Simulation summary

When the substitutional-interstitial Si-C pair (Si on the Cu site) in Cu (Fm-3m, cubic) (4.04 Å pair in a 108-site cell, 1 host atom common to both first shells, C–Cu coordination number 6) is calculated with r2SCAN, the d_min(C-Cu) is 1.90 angstrom.